Mn3Cu [Pmmn, no. 59] (-2.25% uniaxial deformation along [001]) was studied in mBEEF (remark: doubtful), where its density of electronic states g(E) within roughly 0.2 eV on either side of the Fermi level equals 0.780 states/eV per atom, its spin polarization around the Fermi energy equals -36.93 % and its largest atomic spin magnetic moment equals 2.932 μ_B. Within HSEsol, Co4AgNi [P-6m2, no. 187] is found to have a calculated band gap of 0.00 eV. BaLaSn2O6 [P4/mmm, no. 123] was studied in PBEsol, where its cell volume per atom equals 14.5 Å^3/atom. Within PET-MAD-S 1.6 (machine-learned potential), Ba3Y4O9 [R3, no. 146] (+1.2% equibiaxial strain in (0001)) (remark: doubtful) is found to have a strain-induced change in total energy of 3.572 meV per atom and a mean in-plane stress (negative in compression) of 2.721 GPa. Within r²SCAN+D3(BJ), La4SiGeBr4 [P2/m] (+1.2% shear strain between [100] and [010]) is found to have a strain-induced change in total energy of 0.378 meV per atom and a τ of 0.298 GPa. MgSn2ZnTe4 [P2/m] was studied in r2SCAN, where its cell volume per atom equals 28.6 Å^3/atom. PdAgZnAl [P-43m] was studied in r2SCAN, where its ΔH_f equals -0.40 eV per atom. Within r2SCAN, Ga3Al2P4Sb [Imm2, no. 44] is found to have a calculated band gap of 1.03 eV. Fe7Ni9 [I4/mmm] was studied in SevenNet-0 (machine-learned potential) (remark: not the ground state; doubtful: it relaxed to a cell whose proportions differ from the given one's by over 8%), where its cell volume per atom equals 11.2 Å^3/atom. Within r2SCAN, Ti2TaSn [P4_2/mmc, no. 131] is found to have a crystallographic density D_x of 9.068 g/cc, an average nearest-neighbour interatomic distance of 2.687 Å, a unit-cell edge length a of 5.229 Å, a lattice parameter c of 5.297 Å and an average of the 14 shortest interatomic distances from the Ta site of 3.046 Å. C14H10 [P21] (at 3 GPa) was studied in HSE06+D3(BJ), where its wavenumber of the lowest-lying optical phonon at the Brillouin zone centre (negative if imaginary) equals 44.68 cm^-1. Ga2Te2ClBr [Cm, no. 8] was studied in rVV10, where its effective mass of electrons equals 0.32 m₀.